First-principles data

r2SCAN shifted to the HSE06 gap predicts that SmHoO2Se (space group P21/m) (remark: 4f levels left out) has a direct-transition absorption onset at α = 1 × 10⁴ cm⁻¹ of 3.86 eV, a calculated optical absorption onset relative to E_g of 0.29 eV, a direct-transition absorption onset at α = 10 × 10⁴ cm⁻¹ of 4.47 eV, a coefficient of direct absorption for 589 nm light of 0.00 per μm and a photovoltaic efficiency limit of a 0.5 μm film from direct optical transitions of 0.2 %.

r2SCAN+rVV10 shifted to the HSE06 gap predicts that Zn2PI (space group I-42d) has a direct-transition absorption onset at α = 1 × 10⁴ cm⁻¹ of 2.95 eV, a calculated optical absorption onset relative to E_g of 0.05 eV, a direct-transition absorption onset at α = 10 × 10⁴ cm⁻¹ of 3.78 eV, a coefficient of direct absorption for 589 nm light of 0.00 per μm and a photovoltaic efficiency limit of a 0.5 μm film from direct optical transitions of 5.0 %.

r2SCAN shifted to the HSE06 gap gives monoclinic W2AgErO8 (space group C2/m, No. 12) (remark: 4f levels left out) a direct-transition absorption onset at α = 1 × 10⁴ cm⁻¹ of 4.75 eV, a calculated optical absorption onset relative to E_g of 0.25 eV, a direct-transition absorption onset at α = 10 × 10⁴ cm⁻¹ of 5.01 eV, a coefficient of direct absorption for 589 nm light of 0.00 per μm and a photovoltaic efficiency limit of a 0.5 μm film from direct optical transitions of 0.0 %.

r2SCAN+U shifted to the HSE06 gap gives trigonal CoCeKF6 (space group P-31c, No. 163) a direct-transition absorption onset at α = 1 × 10⁴ cm⁻¹ of 5.95 eV, a calculated optical absorption onset relative to E_g of 1.81 eV, a direct-transition absorption onset at α = 10 × 10⁴ cm⁻¹ of 6.62 eV, a coefficient of direct absorption for 589 nm light of 0.00 per μm and a photovoltaic efficiency limit of a 0.5 μm film from direct optical transitions of 0.0 %.

r2SCAN+rVV10 shifted to the HSE06 gap gives triclinic C16H14O10 (space group P-1, No. 2) a direct-transition absorption onset at α = 1 × 10⁴ cm⁻¹ of 3.62 eV, a calculated optical absorption onset relative to E_g of 0.29 eV, a direct-transition absorption onset at α = 10 × 10⁴ cm⁻¹ of 3.62 eV, a coefficient of direct absorption for 589 nm light of 0.00 per μm and a photovoltaic efficiency limit of a 0.5 μm film from direct optical transitions of 0.7 %.

r2SCAN shifted to the HSE06 gap predicts that orthorhombic TaSr2N3 (space group Cmc21, No. 36) has a direct-transition absorption onset at α = 1 × 10⁴ cm⁻¹ of 3.76 eV, a calculated optical absorption onset relative to E_g of 0.48 eV, a direct-transition absorption onset at α = 10 × 10⁴ cm⁻¹ of 4.17 eV, a coefficient of direct absorption for 589 nm light of 0.00 per μm and a photovoltaic efficiency limit of a 0.5 μm film from direct optical transitions of 0.5 %.

r2SCAN+rVV10 shifted to the HSE06 gap predicts that monoclinic BiNaRb2Br6 (space group P21/c, No. 14) has a direct-transition absorption onset at α = 1 × 10⁴ cm⁻¹ of 4.26 eV, a calculated optical absorption onset relative to E_g of 0.16 eV, a direct-transition absorption onset at α = 10 × 10⁴ cm⁻¹ of 4.36 eV, a coefficient of direct absorption for 589 nm light of 0.00 per μm and a photovoltaic efficiency limit of a 0.5 μm film from direct optical transitions of 0.0 %.

r2SCAN+rVV10 shifted to the HSE06 gap predicts that C16H16Cl2O2Sn (space group Cc) has a direct-transition absorption onset at α = 1 × 10⁴ cm⁻¹ of 5.20 eV, a calculated optical absorption onset relative to E_g of 0.01 eV, a direct-transition absorption onset at α = 10 × 10⁴ cm⁻¹ of 5.68 eV, a coefficient of direct absorption for 589 nm light of 0.00 per μm and a photovoltaic efficiency limit of a 0.5 μm film from direct optical transitions of 0.0 %.

r2SCAN shifted to the HSE06 gap predicts that AlTaO4 (space group C2/m) has a direct-transition absorption onset at α = 1 × 10⁴ cm⁻¹ of 6.11 eV, a calculated optical absorption onset relative to E_g of 0.33 eV, a direct-transition absorption onset at α = 10 × 10⁴ cm⁻¹ of 6.42 eV, a coefficient of direct absorption for 589 nm light of 0.00 per μm and a photovoltaic efficiency limit of a 0.5 μm film from direct optical transitions of 0.0 %.

r2SCAN+rVV10 shifted to the HSE06 gap gives monoclinic C13H14Br2Ti (space group C2/c, No. 15) a direct-transition absorption onset at α = 1 × 10⁴ cm⁻¹ of 2.81 eV, a calculated optical absorption onset relative to E_g of 0.04 eV, a direct-transition absorption onset at α = 10 × 10⁴ cm⁻¹ of 3.57 eV, a coefficient of direct absorption for 589 nm light of 0.00 per μm and a photovoltaic efficiency limit of a 0.5 μm film from direct optical transitions of 5.3 %.

r2SCAN+rVV10 shifted to the HSE06 gap predicts that trigonal In3SeF7 (space group P3m1, No. 156) has a direct-transition absorption onset at α = 1 × 10⁴ cm⁻¹ of 3.97 eV, a calculated optical absorption onset relative to E_g of 0.09 eV, a direct-transition absorption onset at α = 10 × 10⁴ cm⁻¹ of 4.66 eV, a coefficient of direct absorption for 589 nm light of 0.00 per μm and a photovoltaic efficiency limit of a 0.5 μm film from direct optical transitions of 0.0 %.

r2SCAN shifted to the HSE06 gap gives tetragonal CdK3H5 (space group I4/mcm, No. 140) a direct-transition absorption onset at α = 1 × 10⁴ cm⁻¹ of 4.61 eV, a calculated optical absorption onset relative to E_g of 0.04 eV, a direct-transition absorption onset at α = 10 × 10⁴ cm⁻¹ of 5.17 eV, a coefficient of direct absorption for 589 nm light of 0.00 per μm and a photovoltaic efficiency limit of a 0.5 μm film from direct optical transitions of 0.0 %.

r2SCAN+U shifted to the HSE06 gap predicts that monoclinic CaMn3P4O14 (space group P21/c, No. 14) has a direct-transition absorption onset at α = 1 × 10⁴ cm⁻¹ of 6.09 eV, a calculated optical absorption onset relative to E_g of 0.82 eV, a direct-transition absorption onset at α = 10 × 10⁴ cm⁻¹ of 7.88 eV, a coefficient of direct absorption for 589 nm light of 0.00 per μm and a photovoltaic efficiency limit of a 0.5 μm film from direct optical transitions of 0.0 %.

r2SCAN shifted to the HSE06 gap gives K5AuF8 (space group I-4) a direct-transition absorption onset at α = 1 × 10⁴ cm⁻¹ of 3.88 eV, a calculated optical absorption onset relative to E_g of 0.09 eV, a direct-transition absorption onset at α = 10 × 10⁴ cm⁻¹ of 6.57 eV, a coefficient of direct absorption for 589 nm light of 0.00 per μm and a photovoltaic efficiency limit of a 0.5 μm film from direct optical transitions of 0.1 %.

r2SCAN+rVV10 shifted to the HSE06 gap predicts that monoclinic SnCdCa2Cl8 (space group P2/m, No. 10) has a direct-transition absorption onset at α = 1 × 10⁴ cm⁻¹ of 4.48 eV, a calculated optical absorption onset relative to E_g of 0.25 eV, a direct-transition absorption onset at α = 10 × 10⁴ cm⁻¹ of 4.62 eV, a coefficient of direct absorption for 589 nm light of 0.00 per μm and a photovoltaic efficiency limit of a 0.5 μm film from direct optical transitions of 0.0 %.

r2SCAN+rVV10 shifted to the HSE06 gap predicts that Li2H4TeO6 (space group C2/c) has a direct-transition absorption onset at α = 1 × 10⁴ cm⁻¹ of 5.42 eV, a calculated optical absorption onset relative to E_g of 0.34 eV, a direct-transition absorption onset at α = 10 × 10⁴ cm⁻¹ of 6.08 eV, a coefficient of direct absorption for 589 nm light of 0.00 per μm and a photovoltaic efficiency limit of a 0.5 μm film from direct optical transitions of 0.0 %.

r2SCAN shifted to the HSE06 gap gives CsB9H14 (space group P-1) a direct-transition absorption onset at α = 1 × 10⁴ cm⁻¹ of 4.74 eV, a calculated optical absorption onset relative to E_g of 0.02 eV, a direct-transition absorption onset at α = 10 × 10⁴ cm⁻¹ of 4.77 eV, a coefficient of direct absorption for 589 nm light of 0.00 per μm and a photovoltaic efficiency limit of a 0.5 μm film from direct optical transitions of 0.0 %.

r2SCAN shifted to the HSE06 gap gives Cu2SnF8 (space group C2/m) a direct-transition absorption onset at α = 1 × 10⁴ cm⁻¹ of 4.41 eV, a calculated optical absorption onset relative to E_g of 0.40 eV, a direct-transition absorption onset at α = 10 × 10⁴ cm⁻¹ of 4.46 eV, a coefficient of direct absorption for 589 nm light of 0.00 per μm and a photovoltaic efficiency limit of a 0.5 μm film from direct optical transitions of 0.0 %.

r2SCAN shifted to the HSE06 gap gives rhombohedral SrTiB2O6 (space group R-3, No. 148) a direct-transition absorption onset at α = 1 × 10⁴ cm⁻¹ of 4.96 eV, a calculated optical absorption onset relative to E_g of 0.13 eV, a direct-transition absorption onset at α = 10 × 10⁴ cm⁻¹ of 5.05 eV, a coefficient of direct absorption for 589 nm light of 0.00 per μm and a photovoltaic efficiency limit of a 0.5 μm film from direct optical transitions of 0.0 %.

r2SCAN+rVV10 shifted to the HSE06 gap gives monoclinic C13H15BrO3 (space group P21, No. 4) a direct-transition absorption onset at α = 1 × 10⁴ cm⁻¹ of 4.43 eV, a calculated optical absorption onset relative to E_g of 0.07 eV, a direct-transition absorption onset at α = 10 × 10⁴ cm⁻¹ of 4.46 eV, a coefficient of direct absorption for 589 nm light of 0.00 per μm and a photovoltaic efficiency limit of a 0.5 μm film from direct optical transitions of 0.0 %.

r2SCAN shifted to the HSE06 gap predicts that monoclinic HfGaInF6 (space group C2, No. 5) has a direct-transition absorption onset at α = 1 × 10⁴ cm⁻¹ of 4.97 eV, a calculated optical absorption onset relative to E_g of 0.46 eV, a direct-transition absorption onset at α = 10 × 10⁴ cm⁻¹ of 4.98 eV, a coefficient of direct absorption for 589 nm light of 0.00 per μm and a photovoltaic efficiency limit of a 0.5 μm film from direct optical transitions of 0.0 %.

r2SCAN+rVV10 shifted to the HSE06 gap gives monoclinic C8H8Cl2CoN4S2 (space group C2/c, No. 15) a direct-transition absorption onset at α = 1 × 10⁴ cm⁻¹ of 3.41 eV, a calculated optical absorption onset relative to E_g of 0.24 eV, a direct-transition absorption onset at α = 10 × 10⁴ cm⁻¹ of 4.14 eV, a coefficient of direct absorption for 589 nm light of 0.00 per μm and a photovoltaic efficiency limit of a 0.5 μm film from direct optical transitions of 1.7 %.

r2SCAN shifted to the HSE06 gap + SOC predicts that monoclinic Pb3RbBr7 (space group C2/m, No. 12) has a direct-transition absorption onset at α = 1 × 10⁴ cm⁻¹ of 2.88 eV, a calculated optical absorption onset relative to E_g of 0.05 eV, a direct-transition absorption onset at α = 10 × 10⁴ cm⁻¹ of 3.05 eV, a coefficient of direct absorption for 589 nm light of 0.00 per μm and a photovoltaic efficiency limit of a 0.5 μm film from direct optical transitions of 5.8 %.

r2SCAN+U shifted to the HSE06 gap gives Tl3Cd2NiF9 (space group P-3m1) a direct-transition absorption onset at α = 1 × 10⁴ cm⁻¹ of 5.14 eV, a calculated optical absorption onset relative to E_g of 0.26 eV, a direct-transition absorption onset at α = 10 × 10⁴ cm⁻¹ of 5.28 eV, a coefficient of direct absorption for 589 nm light of 0.00 per μm and a photovoltaic efficiency limit of a 0.5 μm film from direct optical transitions of 0.0 %.

r2SCAN shifted to the HSE06 gap predicts that tetragonal HgMnS4C4N4 (space group I-4, No. 82) has a direct-transition absorption onset at α = 1 × 10⁴ cm⁻¹ of 3.69 eV, a calculated optical absorption onset relative to E_g of 0.23 eV, a direct-transition absorption onset at α = 10 × 10⁴ cm⁻¹ of 4.01 eV, a coefficient of direct absorption for 589 nm light of 0.00 per μm and a photovoltaic efficiency limit of a 0.5 μm film from direct optical transitions of 0.5 %.

r2SCAN shifted to the HSE06 gap predicts that Mg2GeO4 (space group Pnma) has a direct-transition absorption onset at α = 1 × 10⁴ cm⁻¹ of 5.57 eV, a calculated optical absorption onset relative to E_g of 0.10 eV, a direct-transition absorption onset at α = 10 × 10⁴ cm⁻¹ of 6.18 eV, a coefficient of direct absorption for 589 nm light of 0.00 per μm and a photovoltaic efficiency limit of a 0.5 μm film from direct optical transitions of 0.0 %.

r2SCAN+rVV10 shifted to the HSE06 gap gives monoclinic C7H9CuMo3N5O10 (space group P21/m, No. 11) a direct-transition absorption onset at α = 1 × 10⁴ cm⁻¹ of 3.03 eV, a calculated optical absorption onset relative to E_g of 0.31 eV, a direct-transition absorption onset at α = 10 × 10⁴ cm⁻¹ of 4.36 eV, a coefficient of direct absorption for 589 nm light of 0.00 per μm and a photovoltaic efficiency limit of a 0.5 μm film from direct optical transitions of 3.4 %.

r2SCAN+U shifted to the HSE06 gap predicts that tetragonal Mn2Rb3F7 (space group I4/mmm, No. 139) has a direct-transition absorption onset at α = 1 × 10⁴ cm⁻¹ of 6.72 eV, a calculated optical absorption onset relative to E_g of 1.55 eV, a direct-transition absorption onset at α = 10 × 10⁴ cm⁻¹ of 7.71 eV, a coefficient of direct absorption for 589 nm light of 0.00 per μm and a photovoltaic efficiency limit of a 0.5 μm film from direct optical transitions of 0.0 %.

r2SCAN+rVV10 shifted to the HSE06 gap predicts that rhombohedral chromium(VI) fluoride (space group R-3, No. 148) has a direct-transition absorption onset at α = 1 × 10⁴ cm⁻¹ of 3.50 eV, a calculated optical absorption onset relative to E_g of 0.12 eV, a direct-transition absorption onset at α = 10 × 10⁴ cm⁻¹ of 3.59 eV, a coefficient of direct absorption for 589 nm light of 0.00 per μm and a photovoltaic efficiency limit of a 0.5 μm film from direct optical transitions of 1.3 %.

r2SCAN shifted to the HSE06 gap predicts that Li2AgScF6 (space group R3) has a direct-transition absorption onset at α = 1 × 10⁴ cm⁻¹ of 6.21 eV, a calculated optical absorption onset relative to E_g of 0.83 eV, a direct-transition absorption onset at α = 10 × 10⁴ cm⁻¹ of 6.65 eV, a coefficient of direct absorption for 589 nm light of 0.00 per μm and a photovoltaic efficiency limit of a 0.5 μm film from direct optical transitions of 0.0 %.

r2SCAN shifted to the HSE06 gap gives NaAgF4 (space group I4/mcm) a direct-transition absorption onset at α = 1 × 10⁴ cm⁻¹ of 3.80 eV, a calculated optical absorption onset relative to E_g of 0.34 eV, a direct-transition absorption onset at α = 10 × 10⁴ cm⁻¹ of 4.73 eV, a coefficient of direct absorption for 589 nm light of 0.00 per μm and a photovoltaic efficiency limit of a 0.5 μm film from direct optical transitions of 0.4 %.

r2SCAN+U shifted to the HSE06 gap predicts that triclinic V2NiTe2O10 (space group P-1, No. 2) has a direct-transition absorption onset at α = 1 × 10⁴ cm⁻¹ of 3.26 eV, a calculated optical absorption onset relative to E_g of 0.24 eV, a direct-transition absorption onset at α = 10 × 10⁴ cm⁻¹ of 3.42 eV, a coefficient of direct absorption for 589 nm light of 0.00 per μm and a photovoltaic efficiency limit of a 0.5 μm film from direct optical transitions of 2.3 %.